First-principles data

(101)-oriented α-cristobalite SiO2 with a single-silanol surface concentration of 4.9 × 10¹⁴ cm⁻², C atom (in C2H6GaO; bonded to 3 H and C) of the adsorbed product of the step O-GaEt2* + H2O → O-GaEt(OH)* + C2H6 (earlier: GaEt3 binds at O-H and loses Et as C2H6), coverage 0.61 × 10¹⁴ cm⁻² by r2SCAN ΔSCF on r2SCAN+rVV10 geometries (remark: not checked against measurements; the product may have lower forms) -> shift in carbon 1s binding energy from that of carbon bonded to 3 H and one C in gaseous triethylgallium (TEG) -0.08 eV, initial-state part of the C 1s shift (relative to C bonded to 3 H and C in gaseous GaEt3) 0.51 eV, final-state (screening) part of the C 1s shift (relative to C bonded to 3 H and C in gaseous GaEt3) -0.59 eV
clean Ru(0001) surface, C atom (in C3H7Cl2Si; bonded to 3 H and C) of reacted Si(nPr)Cl3 (split into C3H7Cl2Si (on Ru) and Cl (on Ru)), coverage 0.99 × 10¹⁴ cm⁻² by r2SCAN ΔSCF on r2SCAN+rVV10 geometries (remark: not checked against measurements; other products may be lower; the hole is probably overscreened in this small cell; a charge-transfer final state, so the main line may lie higher) -> core-level C 1s binding-energy shift (relative to C bonded to 3 H and C in gaseous Si(nPr)Cl3, after adding the adsorbate-free surface's work function) -0.92 eV, final-state (screening) part of the C 1s shift (relative to C bonded to 3 H and C in gaseous Si(nPr)Cl3, after adding the adsorbate-free surface's work function) -1.30 eV
clean Mo(110) surface, C atom (in C5H4; bonded to 2 C, and to 2 Mo of the surface) of the adsorbed product of the step C5H5* → C5H4* + H* (earlier: Cp is adsorbed alone), coverage 0.89 × 10¹⁴ cm⁻² by PBEsol ΔSCF on r2SCAN+rVV10 geometries (remark: not checked against measurements; the product may have lower forms) -> core-level C 1s binding-energy shift (relative to C bonded to H and 2 C in gaseous CpH, 1.35 and 1.46 Å from its heavy neighbours, after adding the adsorbate-free surface's work function) -1.58 eV
bare monoclinic HfO2(001), C atom (bonded to H and 2 C; one of 3 alike) of intact adsorbed pyridine, coverage 0.95 per nm² by HSE06 ΔSCF on r2SCAN+rVV10 geometries (remark: not checked against measurements; the surface is metastable, as it has a lower form; a bond of the surface opens) -> core-level C 1s binding-energy shift (relative to C bonded to H and 2 C in gaseous pyridine, 1.39 and 1.39 Å from its heavy neighbours) 0.46 eV